With DFT-r2SCAN, we obtain for triclinic Pt3Ba3F16 (P-1) a formation energy of -2.7 eV/atom.
With DFT-r2SCAN, we obtain for PaGe2Si (P42/mmc) a calculated band gap of 0.0 eV.
With DFT-PBE, we obtain for TmPtSi (Pnma) a density of 11.89 g/cm³, an energy above competing phases of -119 meV/atom and a states at Fermi level of 0.42 per eV per atom.
With r2SCAN+rVV10, we obtain for cubic RhBaP (P2_13) a density of 6.64 g/cm³, an energy above competing phases of -136 meV/atom, a cohesive energy of 5.00 eV/atom and a states at Fermi level of 0.27 per eV per atom.
Calculations on tetragonal LiBO2 (I-42d) with DD-r2SCANH yield an excess of the least direct gap over the band gap by DD-r2SCANH of 0.04 eV.
With DFT-r2SCAN, we obtain for monoclinic Au2Cs3N3 (C2/m) a formation energy of -0.3 eV/atom.
With r2SCAN+rVV10, we obtain for monoclinic UO4H2 (P2_1/c) a bulk modulus of 26 GPa.
With DFT-r2SCAN, we obtain for triclinic Os2K2Cs3O11 (P1) a calculated band gap of 1.7 eV.